Computed values

crystal, space group, case, theory, volume [Å³/atom]
Co2MnGa, P4/mmm, started as P4/mmm (form 2), r²SCAN, 12
orthorhombic perovskite strontium molybdenum trioxide, "Imma, #74", -, PET-OMAD-S (machine-learned potential), 12
Sn3In2Pd3, "R-3m, #166", P = 5 GPa, HSE06, 19
SnGe2C3Si2, "P1, #1", -2.4% equibiaxial strain in (001), N12, 14